Simulation summary

We ran r2SCAN on a (111)-oriented BiAl27Cu9As17Se18 surface (No. 25) (remark: may be polar) and found that its surface energy γ is 0.8 J/m^2. We ran r2SCAN on a (0001)-oriented SrBa3Sb2O9 surface (No. 176) (remark: may be polar) and found that its surface energy γ is 1.6 J/m^2. When a (102)-oriented BiHg2Cs surface (No. 62) is calculated with r2SCAN, the surface energy γ is 0.2 J/m^2. We ran r2SCAN+rVV10 on the (01-15) surface of La2MgGeO6 (R-3) and found that its surface energy γ is 1.7 J/m^2. We ran r2SCAN+rVV10 on the (001) surface of SrCaSn (Pnma) and found that its surface energy γ is 0.8 J/m^2. When the (01-12) surface of Co4AlGe3 (R3) is calculated with r2SCAN, the surface energy γ is 1.6 J/m^2. When the (101) surface of BaLa2PdO5 (P4/mbm) is calculated with r2SCAN, the surface energy γ is 1.1 J/m^2. When a (100)-oriented Al2TeS2 surface (No. 109) is calculated with r2SCAN+rVV10, the surface energy γ is 0.7 J/m^2. When a (001)-oriented Y3O4Br surface (No. 63) is calculated with r2SCAN, the surface energy γ is 0.9 J/m^2. We ran r2SCAN on a (010)-oriented Mo8AlGa15O48 surface (No. 42) and found that its surface energy γ is 0.8 J/m^2. We ran r2SCAN on the (11-20) surface of Mg7Zn4GeO12 (P3m1) and found that its surface energy γ is 1.5 J/m^2. When a (001)-oriented NiBaSi2 surface (No. 59) (no spin) is calculated with r2SCAN, the surface energy γ is 0.6 J/m^2.